| compound | symmetry | functional | remark | magnetic moment per atom [μB/atom] |
|---|---|---|---|---|
| Rb$_2$FeSO$_4$F$_2$ | P2$_1$/m | r2SCAN+U | the magnetic order is undecided | 0.40 |
| Ga$_2$SrN$_2$ | R$\bar{3}$m | r²SCAN | - | 0.00 |
| Sr$_2$RaTeO$_6$ | I$\bar{4}$ | r²SCAN | - | 0.00 |
| TiZnBi$_2$O$_6$ | I4mm | r2SCAN+U | - | 0.00 |
| GeH$_2$Br$_2$ | P$\bar{1}$ | r2SCAN+D4 | - | 0.00 |
| TlCsF$_3$ | Fm$\bar{3}$m | GGA-PBE | - | 0.00 |
| Bi$_2$AgKO$_4$ | C2/m | r²SCAN | - | 0.00 |
| Cr$_2$NiS$_4$ | Fd$\bar{3}$m | r²SCAN | - | 0.57 |
| NiLi$_4$TeO$_6$ | C2/m | r²SCAN | - | 0.00 |
| Mn2FeNbO6 | R3 | r²SCAN | - | 0.50 |
| Fe$_2$Mn$_2$GeN$_5$ | C2 | r²SCAN | - | 0.00 |
| Ti2TaNb | Fm-3m | GGA-PBE | - | 0.00 |
| Bi$_2$Ni$_3$S$_2$ | I2$_1$3 | r²SCAN | - | 0.00 |
| TiCu$_2$BaSe$_4$ | Pbcm | HSEsol | - | 0.00 |
| Cd2Mn3O8 | R-3m | GGA-PBEsol | - | 0.00 |
| KLiTe | P63/mmc | GGA-PBE | - | 0.00 |